- H-covered Ge(001)-2×1, neutral As atom on Ge's site, 1.28 nm² cell: r2SCAN+rVV10 (remark: this method missed its lab check) segregation energy from layer 9 to layer 6, negative if favorable 0.00 eV, segregation energy from the ninth atomic layer to the top atomic layer, with that site's H gone to the gas as ½ H2 (negative if favourable) -1.01 eV
- hydrogen-covered silicon (001)-2×1 surface with its in-plane lattice parameter changed by −1.5%, neutral Ge atom on Si's site, 2.29 nm² cell: RPBE//r2SCAN+rVV10 (remark: r2SCAN+rVV10 missed its lab check) segregation energy from layer 9 to layer 6, negative if favorable 0.00 eV
- Cl-covered Ge(001)-2×1, neutral In atom on Ge's site, 1.28 nm² cell: RPBE//r2SCAN+rVV10 (remark: r2SCAN+rVV10 missed its lab check) segregation energy from layer 9 to layer 6, negative if favorable -0.02 eV, segregation energy from the ninth atomic layer to the top atomic layer, with that site's Cl gone to the gas as ½ Cl2 (negative if favourable) 1.13 eV
- Cl-covered Si(001)-2×1, neutral In atom on Si's site, 2.36 nm² cell: RPBE//r2SCAN+rVV10 (remark: r2SCAN+rVV10 missed its lab check) segregation energy from layer 9 to layer 6, negative if favorable -0.03 eV, segregation energy from the ninth atomic layer to the top atomic layer, with that site's Cl gone to the gas as ½ Cl2 (negative if favourable) 0.65 eV
- clean Si(001)-2×1, strained by +1.5% in its plane, neutral C atom on Si's site, 2.44 nm² cell: rev-vdW-DF2//r2SCAN+rVV10 (remark: r2SCAN+rVV10 missed its lab check) segregation energy from the ninth atomic layer to the sixth atomic layer (negative if favourable) -0.05 eV
- H-covered Si(001)-2×1, strained by +1.5% in its plane, neutral Sn atom on Si's site, 2.44 nm² cell: HSE06-D3(BJ)//r2SCAN+rVV10 (remark: r2SCAN+rVV10 missed its lab check) segregation energy from the ninth atomic layer to the sixth atomic layer (negative if favourable) -0.02 eV
- H-covered Ge(001)-2×1, neutral Ga atom on Ge's site, 1.28 nm² cell: HSE06-D3(BJ)//r2SCAN+rVV10 (remark: r2SCAN+rVV10 missed its lab check) segregation energy from layer 9 to layer 6, negative if favorable 0.02 eV, segregation energy from the ninth atomic layer to the top atomic layer, with that site's H gone to the gas as ½ H2 (negative if favourable) 0.03 eV
- −3.0% biaxially strained Si(001)-2×1 with H termination, neutral Pb atom on Si's site, 2.22 nm² cell: HSE06-D3(BJ)//r2SCAN+rVV10 (remark: r2SCAN+rVV10 missed its lab check) segregation energy from the ninth atomic layer to the sixth atomic layer (negative if favourable) -0.01 eV